Simulation summary

Calculations on Ba-doped SrTiO₃ perovskite (1 Ba replacing Sr per 4 f.u.) ((111) film, -2% epitaxial strain, Pm phase) with r2SCAN+rVV10 (remark: not checked against measurements; for one orientation of the dopants) yield an average length of the bonds to barium of 2.769 Å, a shortest bond distance involving barium of 2.719 Å, an effective number of neighbours coordinating barium of 11.9, a largest barium shift from the ideal position of 0.03 Å, an average length of the bonds to strontium of 2.737 Å and a shortest bond distance involving strontium of 2.680 Å.